Computed values

formula  symmetry  system  theory  remark  result
BaTiO3  Amm2  Cr substituting for Ti, 1 in 8  PBEsol  -  total spin magnetic moment of the cell 2 Bohr magnetons; highest spin moment of any atom 1.599 Bohr magnetons
ScCoTiSi2  C2/m  -  PBEsol  -  heat of formation -0.9 eV atom⁻¹
HfRhNi2  P4/mmm  Ag substituting for Rh, 1 in 8  r²SCAN  -  electronic density of states near the Fermi level (within about 0.4 eV) 0.532 states/eV per atom; near-E_F spin polarization -39.17 %; highest spin moment of any atom 0.237 Bohr magnetons
In2AlSb3  Cm  -  HSE06  -  computed largest spacing between adjacent energy levels near the Fermi level 0.856 eV; computed energy gap between occupied and unoccupied states 0.856 eV
SrLa2AlO  P2/m  N on the O site, on 1 of 6 sublattice sites  r²SCAN+D4  -  electronic density of states near the Fermi level (within about 0.4 eV) 0.461 states/eV per atom
AgPb2ClBr4  C2/m  (100) slab, film 17.8 angstroms in thickness  PBEsol+D3(BJ)  -  electron affinity (EA) 4.4 eV
TcP3  Pnma  (010) surface, 7.7 Å film  HSE06  doubtful: it includes the strain energy of another functional's geometry  surface energy σ 1.8 J/m2
Pb2SnSeTe2  P3m1  (11-20) slab, film 6.7 angstroms in thickness  HSE06  -  electron affinity (EA) 3.9 eV